Calculated properties

Sr2PdGe2 (#12) by DFT (PBEsol) → density of states within about 0.4 eV of the Fermi energy 0.531 states/eV per atom
La2Te5 (#63), neutral Te monovacancy (site 2 of 5), lanthanum-rich, 28 atoms/cell by HSE06+D3(BJ) (remark: doubtful: it includes the strain energy of another functional's geometry) → energy of formation 1.77 eV
As2OS2 (#1), isolated sheet, 1L by r²SCAN+rVV10 → energy of cleavage 0.31 J m-2
Ag2HgSiOTe2Se (Cm) by M06-SX → theoretical E_gap 1.29 eV